{"compound": "ilmenite-type zinc metasilicate", "system": "Na incorporated on the Zn sublattice, on 1 of 8 sublattice sites", "method": "MGGAC", "total magnetization of the cell [Bohr magnetons]": 0.998, "highest spin moment of any atom [Bohr magnetons]": 0.059}
{"compound": "Cd2SnSe4", "space_group": "I-42m", "system": "Au substituting for Cd, 1 in 10", "method": "MS1", "total magnetization of the cell [Bohr magnetons]": 0.999, "highest spin moment of any atom [Bohr magnetons]": 0.222}
{"compound": "BaZrO3 (BZO)", "space_group": "I4/mcm, #140", "system": "Ca incorporated on the Zr sublattice, on 1 of 8 sublattice sites", "method": "optB88-vdW", "remark": "doubtful: the moment doesn't fit the electron count, so bands are partly filled on this k-mesh", "total magnetization of the cell [Bohr magnetons]": 1.533, "highest spin moment of any atom [Bohr magnetons]": 0.174}
{"compound": "RhFeNi2O6", "space_group": "R3, #146", "system": "Pd incorporated on the Rh sublattice, on 1 of 4 sublattice sites", "method": "DFT (r2SCAN)", "total magnetization of the cell [Bohr magnetons]": 29, "highest spin moment of any atom [Bohr magnetons]": 3.882}
{"compound": "Al7P6As", "space_group": "R3m, #160", "system": "neutral Al vacancy (site 7 of 7), 56 atoms per supercell", "method": "DFT (r2SCAN)", "remark": "doubtful: the moment doesn't fit the electron count, so bands are partly filled on this k-mesh", "total magnetization of the cell [Bohr magnetons]": 1.222, "highest spin moment of any atom [Bohr magnetons]": 0.390}
{"compound": "TiSn3S6Se2", "space_group": "P3m1", "system": "In substituting for Sn (site 3 of 3), 1 in 12", "method": "r²SCAN+D3(BJ)", "remark": "doubtful: the moment doesn't fit the electron count, so bands are partly filled on this k-mesh", "total magnetization of the cell [Bohr magnetons]": 0.778, "highest spin moment of any atom [Bohr magnetons]": 0.183}
{"compound": "GeHfO3", "space_group": "R3m, #160", "system": "Al incorporated on the Ge sublattice, on 1 of 7 sublattice sites", "method": "DFT-PBEsol", "total magnetization of the cell [Bohr magnetons]": 1, "highest spin moment of any atom [Bohr magnetons]": 0.143}
{"compound": "TiTaNiAl5", "space_group": "P4/mmm, #123", "system": "Cd incorporated on the Al sublattice (next to 8 Al and 4 Ta), on 1 of 20 sublattice sites", "method": "DFT-PBEsol", "remark": "doubtful", "total magnetization of the cell [Bohr magnetons]": 3.382}
{"compound": "zinc-blende indium(III) phosphide", "system": "Ir incorporated on the In sublattice, on 1 of 16 sublattice sites", "method": "MS1", "remark": "doubtful: the moment doesn't fit the electron count, so bands are partly filled on this k-mesh", "total magnetization of the cell [Bohr magnetons]": 0.667, "highest spin moment of any atom [Bohr magnetons]": 0.242}
{"compound": "wurtzite gallium(III) nitride", "system": "Mo incorporated on the Ga sublattice, on 1 of 18 sublattice sites", "method": "PBEsol+SOC", "remark": "doubtful: the moment doesn't fit the electron count, so bands are partly filled on this k-mesh", "total magnetization of the cell [Bohr magnetons]": 1.514, "highest spin moment of any atom [Bohr magnetons]": 1.138, "maximum on-site orbital magnetic moment (absolute value) [Bohr magnetons]": 0.032}
{"compound": "ordered Sn0.0625Si0.4375Ge0.5", "space_group": "Pmm2, #25", "system": "neutral Si vacancy (site 1 of 5), 32 atoms per supercell", "method": "DFT (r2SCAN)", "remark": "doubtful", "total magnetization of the cell [Bohr magnetons]": 0.221, "highest spin moment of any atom [Bohr magnetons]": 0.038}
{"compound": "Mg2GeO4", "space_group": "Fd-3m", "system": "P substituting for Ge, 1 in 8", "method": "r²SCAN+D3(BJ)", "remark": "doubtful", "total magnetization of the cell [Bohr magnetons]": 0.405, "highest spin moment of any atom [Bohr magnetons]": 0.012}